First-principles data

We ran r2SCAN on a neutral Se-on-As antisite (site 3 of 3) in Sc6As5Se [C2/m] (36-atom cell) and found that its average outward displacement of the defect's nearest neighbors is 0.055 Å and its maximum host-atom displacement is 0.058 Å.

We ran DD-RSH-CAM on PtNaRbC6N6 [P312, trigonal] and found that its calculated band gap Eg is 9.98 eV.

We ran PBEsol on the Ni2YB2C(100) surface [I4/mmm, tetragonal] (7.0-Å-thick slab) and found that its workfunction is 4.18 eV.

We ran PBEsol+DMFT on a nickel-for-magnesium substitution in calcium titanate-type Al2MgO4 (1/6 substitution) and found that its long-time d-shell moment in the paramagnet (maximum over sites) is 1.879 Bohr magnetons and its largest equal-time local magnetic moment of any d shell is 1.910 Bohr magnetons.

When the MoTa7(100) surface [I4/mmm, tetragonal] (9.2-Å-thick slab) is calculated with r²SCAN+rVV10, the workfunction is 4.92 eV.

We ran HSE03 on a neutral vacancy on the silicon sublattice (next to 6 Ti) in MoTi5C4Si2 [P3m1, trigonal] (calculated in a cell of 48 atoms) and found that its mean density of states in a window of roughly ±0.4 eV centred on EF is 0.312 states/eV per atom.

When AgBC4PN3 [R3m] is calculated with PBEsol, the static dielectric constant is 3.3.

When a thin film exposing the (100) face of Ga2Nb2Ti (~14 Å thick, indexed on the ordered crystal's axes, outermost Ga replaced by In) is calculated with HSE06, the net spin moment is 0.21 μB per atom.